Computed values

| Compound | Space group | Case | Theory | Remark | Surface formation energy [J/m2] |
|---|---|---|---|---|---|
| Bi₄Cu₄W₇O₂₉(SO₃) | P1, triclinic | (100) surface | r2SCAN | perhaps lowered by a distortion | 0.47 |
| La2NiMnO6 | P21/c | (010) surface | r2SCAN | - | 1.43 |
| (331)-oriented Zr₆Pd₇Al₁₆ surface | Fm3̄m, cubic | - | r2SCAN+rVV10 | - | 2.02 |
| (011̄1)-oriented Cu₂Al₃ surface | P3̄m1, trigonal | - | r2SCAN | - | 1.17 |
| (331)-oriented GdNi₂Sn surface | Fm3̄m, cubic | - | r2SCAN | - | 1.14 |
| (100)-oriented ordered Hf₀.₅Zr₀.₅Zn surface | Fm3̄m, cubic | - | r2SCAN | - | 2.09 |
| (011)-oriented Zr₃Ni₄Ge₄ surface | Immm, orthorhombic | spin polarization neglected | r2SCAN | - | 1.90 |
| (21̄1̄3)-oriented Co₄GaGe₃ surface | R3, rhombohedral | - | r2SCAN | - | 1.45 |
| (112)-oriented PbGeSe₂ surface | Pmc2₁, orthorhombic | - | r2SCAN+rVV10 | - | 0.43 |
| (101̄)-oriented Hg₈Zn₃ReTe₁₂ surface | P1, triclinic | - | r2SCAN+rVV10 | - | 0.33 |
| (100)-oriented Sr₂PdSn₆ surface | Cmce, orthorhombic | - | PBEsol | - | 0.79 |
| Ni8ZnSi2 | Immm | (103) surface, no spin | r2SCAN | - | 2.33 |